Calculated properties

Compound; Case; Functional; Remark; Result
interstitial H defect in the near-interface region of model 3 of the SiO2/Si(001) stack; amorphous SiO2 layer, 1.3 Å away from interface 1, bonded to 1 silicon atom(s) when the charge is +1 and 1 when it is -1; r2SCAN; "one site in one model; one charge is only metastable; its rebonding leaves an atom further out short of a bond; the H stays a proton, with its electrons on the stack's own atoms; the same calculation in HSE06 missed its lab check"; "transition level above valence band of Si (+1/0) 1.23 eV; transition level above valence band of Si (0/-1) 0.83 eV"
V_O + 2H defect close to the HfO2/Si(001) interface; located 2.7 Å into the amorphous HfO2 film from interface 1, the upper (001) silicon surface; r2SCAN; "one site in one model; one charge is only metastable; the same calculation in HSE06 missed its lab check"; "transition level above valence band of Si (+2/+1) 1.77 eV; transition level above valence band of Si (+1/0) -0.52 eV"